Computed values

When TiAg5 in P4/mmm is calculated with WC, the density of states N(E) averaged over approximately E_F ± 0.2 eV is 0.581 states/eV per atom, the degree of spin polarisation around E_F is 3.22 % and the maximum spin magnetic moment on a single atom is 0.979 Bohr magnetons.